Simulation summary

When the gas-phase proton-transfer reaction Ga(C2H5)2F + HF → Ga(C2H5)F2 + C2H6 is calculated with r²SCAN-D4//ωB97X-D3(BJ), the enthalpy change from reactants to products at 298 K is -112.6 kJ mol⁻¹.

When the gas-phase reaction CH2CCHNH2 → CHCCHNH + H2 is calculated with ωB97M(2)//PBE0-D3(BJ) (remark: not checked against measurements), the molar enthalpy of reaction at 298 K is 118.1 kJ mol⁻¹.

When the gas-phase proton-transfer reaction Mo(CH2CHCH2)4 + N2H4 → Mo(CH2CHCH2)3(NH2NH) + CH3CHCH2 is calculated with ωB97M-V//ωB97X-D3(BJ) (remark: this method missed its lab check on transition metals' reaction enthalpies), the enthalpy change from reactants to products at 298 K is -45.7 kJ mol⁻¹, the Δ_rG(100 °C, 1 bar) is -56.1 kJ mol⁻¹, the Δ_rG(200 °C, 1 bar) is -58.8 kJ mol⁻¹, the Δ_rG(300 °C, 1 bar) is -61.4 kJ mol⁻¹ and the Δ_rG(400 °C, 1 bar) is -64.1 kJ mol⁻¹.

When the gas-phase proton-transfer reaction TaH2(CH3O)3 + H2 → TaH3(CH3O)2 + CH3OH is calculated with PW6B95-D3(BJ)//ωB97X-D3(BJ) (remark: the same calculation in ωB97M-V missed its lab check on transition metals' reaction enthalpies), the enthalpy change from reactants to products at 298 K is 137.9 kJ mol⁻¹.

When the gas-phase proton-transfer reaction Zn(C2H5)2 + H2O2 → Zn(C2H5)(OOH) + C2H6 is calculated with PW6B95-D3(BJ)//ωB97X-D3(BJ), the enthalpy change from reactants to products at 298 K is -82.7 kJ mol⁻¹.

When the gas-phase proton-transfer reaction Sn(CH3)3Cl + HCl → Sn(CH3)2Cl2 + CH4 is calculated with PBE0-D3(BJ)//ωB97X-D3(BJ), the enthalpy change from reactants to products at 298 K is -113.1 kJ mol⁻¹.

When the gas-phase reaction Mo(cyclo[CH2CHCHCHCHCHCH])(CO)2 + Si(CH3)(OSiH3)3 → Mo(cyclo[CH2CHCHCHCHCHCH])(Si(OSiH3)3)(CH3)(CO)2 (second reactant: a molecular model of a methyl; surface modeled: a low-k organosilicate) is calculated with r²SCAN-D4//ωB97X-D3(BJ) (remark: not checked against measurements; the path may end in a higher isomer of the product), the enthalpy change from reactants to products at 298 K is -19.5 kJ mol⁻¹.

We ran PW6B95-D3(BJ)//ωB97X-D3(BJ) on the ligand-exchange pathway from AlHCl2 + BH3 to AlH2Cl + BH2Cl in the gas phase (remark: not checked against measurements) and found that its enthalpy change from reactants to products at 298 K is 55.2 kJ mol⁻¹.

When the gas-phase reaction Ru(C2H5)Cp(CO)2 + Si(OH)3(Si(OH)3) → Ru(Si(OH)3)Cp(CO)2 + Si(OH)3(CH2CH3) (second reactant: a molecular model of an oxygen vacancy, which is an Si-Si bond; surface modeled: silica) is calculated with PBE0-D3(BJ)//ωB97X-D3(BJ) (remark: not checked against measurements), the enthalpy change from reactants to products at 298 K is -150.3 kJ mol⁻¹.

When the gas-phase reaction Hf(CH3O)(MeCp)2(CH3) + cyclo[OSiH2OSiH2OSiH2] → Hf(OSiH2OSiH2OSiH2OCH3)(MeCp)2(CH3) (second reactant: a molecular model of a siloxane ring of three Si; surface modeled: silica) is calculated with ωB97M-V//ωB97X-D3(BJ) (remark: not checked against measurements), the enthalpy change from reactants to products at 298 K is -60.9 kJ mol⁻¹, the Δ_rG(100 °C, 1 bar) is 3.1 kJ mol⁻¹, the Δ_rG(200 °C, 1 bar) is 21.7 kJ mol⁻¹, the Δ_rG(300 °C, 1 bar) is 40.3 kJ mol⁻¹ and the Δ_rG(400 °C, 1 bar) is 59.0 kJ mol⁻¹.

When the gas-phase proton-transfer reaction Co(CH2CHCH2)(CO)3 + H2O2 → Co(OOH)(CO)3 + CH3CHCH2 is calculated with ωB97M-V//ωB97X-D3(BJ) (remark: this method missed its lab check on transition metals' reaction enthalpies), the enthalpy change from reactants to products at 298 K is 7.7 kJ mol⁻¹, the Δ_rG(100 °C, 1 bar) is -15.8 kJ mol⁻¹, the Δ_rG(200 °C, 1 bar) is -21.8 kJ mol⁻¹, the Δ_rG(300 °C, 1 bar) is -27.9 kJ mol⁻¹ and the Δ_rG(400 °C, 1 bar) is -33.9 kJ mol⁻¹.

We ran CCSD(T)//ωB97X-D3(BJ) on the gas-phase insertion CuI + SiCl2 → Cu(SiCl2I) (remark: the same calculation in ωB97M-V missed its lab check on transition metals' reaction enthalpies) and found that its enthalpy change from reactants to products at 298 K is -125.1 kJ mol⁻¹.

When the gas-phase proton-transfer reaction MoBr4 + HCl → MoBr3Cl + HBr is calculated with PW6B95-D3(BJ)//ωB97X-D3(BJ) (remark: the same calculation in ωB97M-V missed its lab check on transition metals' reaction enthalpies), the enthalpy change from reactants to products at 298 K is 8.5 kJ mol⁻¹.

When the gas-phase proton-transfer reaction Ga(CH3)3 + PH3 → Ga(CH3)2(PH2) + CH4 is calculated with PW6B95-D3(BJ)//ωB97X-D3(BJ), the enthalpy change from reactants to products at 298 K is -65.0 kJ mol⁻¹.

When the SiHI2 + HF abstraction channel of the gas-phase F + SiH2I2 reaction is calculated with CCSD(T)//ωB97X-D3(BJ), the enthalpy change from reactants to products at 298 K is -200.4 kJ mol⁻¹.

We ran PBE0-D3(BJ)//ωB97X-D3(BJ) on the ligand-exchange pathway from ScH2Br + BH3 to ScH3 + BH2Br in the gas phase (remark: not checked against measurements) and found that its enthalpy change from reactants to products at 298 K is 140.4 kJ mol⁻¹.